When the C vacancy (V_C) near the SiO2/4H-SiC(1-100) interface (on the 4H-SiC side, 5.6 Å from interface 2, site with 4 Si nearest neighbors) is calculated with HSE (remark: one site in one model; this method missed its lab check), the -1/-2 CTL referenced to the 4H-SiC VBM is 2.77 eV, the -1/-2 transition level below the CBM of 4H-SiC is 0.37 eV, the (-1/-2) charge transition level above the VBM of amorphous SiO2 is 5.26 eV and the trap depth below the conduction band of amorphous SiO2, -1/-2 transition is 2.22 eV.